Calculated properties

UNi₂Ge₂ (I4/mmm, #139), +3% equibiaxial strain in (100) by DFT-PBEsol -> calculated band gap 0.00 eV; vs lab value: unstrained UNi2Ge2 (ThCr2Si2 type, I4/mmm): band gap = 0 eV (a metal, no gap)
ZrHf₃N₄ (Cmmm, #65) by MACE-MPA-0 (machine-learned potential) -> lowest optical phonon at the zone centre (negative if imaginary) 82.20 cm⁻¹
BaMg₂La (Fm3̄m, #225) by DFT (LDA) -> density of states within about 0.2 eV of the Fermi level 1.077 states/eV per atom, mean Fermi velocity 3.354 10⁵ m/s
ScNi₂Sb (Fm3̄m, #225) by DFT-PBEsol -> volume 14.7 Å³ per atom
CuGe2P3 (Imm2) by hybrid DFT (HSE06) (remark: doubtful) -> calculated band gap 0.40 eV; vs lab value: CuGe2P3 (phase not stated): band gap = 0.9 eV (298 K)
Nb2Ni (Cmmm), Cmmm order by DFT (r2SCAN) -> density of states within about 0.4 eV of the Fermi level 1.044 states/eV per atom, energy relative to the Fmmm order 94.38 meV/atom
WRu₂Ga (P4/mmm, #123) by hybrid DFT (HSE06) (remark: doubtful: it includes the strain energy of another functional's geometry) -> formation energy -0.30 eV per atom
HfZrPdS6 (P1), -2% biaxial strain in the (010) plane by HSEsol -> calculated smallest direct gap 1.381 eV
orthorhombic inverse perovskite Sr₃SiO, +1.2% equibiaxial strain in (001) by MACE-MPA-0 (machine-learned potential) -> energy relative to the unstrained cell 2.095 meV/atom, mean in-plane stress, positive in tension 1.057 GPa
Cu2ZnSiS3Te (P1) by PET-OMat-S (machine-learned potential) -> bulk modulus 67 GPa
MnRhTe (F4̄3m, #216) by SOGGA (remark: without LO-TO splitting) -> highest zone-center phonon 215 cm⁻¹
VHf2SeS5 (Cm), at 3 GPa by DFT (LDA) -> density of states within about 0.2 eV of the Fermi level 0.486 states/eV per atom, spin polarisation near the Fermi level 90.13 %, largest spin moment on one atom 0.958 μB